Computed values

DFT-LDA gives fcc Ni a bulk modulus of 252 GPa. In experiments on it, the bulk modulus is 188 GPa (fcc, 0 K).
MACE-MPA-0 (machine-learned potential) predicts that SiGe (#194) has a bulk modulus of 77 GPa.
DFT-LDA predicts that WGe2SiO8 (#12) has a bulk modulus of 254 GPa.
PW91 gives B2 AlRu (#221) a bulk modulus of 205 GPa. Experiment gives it a bulk modulus of 208 GPa.
MACE-MPA-0 (machine-learned potential) predicts that Sr2HfTaO6 (P4/mmm) has a bulk modulus of 164 GPa.
PET-OMat-S (machine-learned potential) gives NbMo3N4 (#187) a bulk modulus of 345 GPa.
MACE-MPA-0 (machine-learned potential) gives ScInAl2O6 (#164) a bulk modulus of 187 GPa.
PW91 predicts that Li3Pb (#225) has a bulk modulus of 26 GPa.
PET-OMAD-S (machine-learned potential) gives Ta2P3 (#62) a bulk modulus of 165 GPa.
SevenNet-l3i5 (machine-learned potential) predicts that α-Fe has a bulk modulus of 103 GPa. In experiments on it, the bulk modulus is 170 GPa (α).
DFT (PBE) predicts that NbNi3 (#221) has a bulk modulus of 201 GPa.
WC predicts that CdZnO2 (Pmc21) has a bulk modulus of 136 GPa.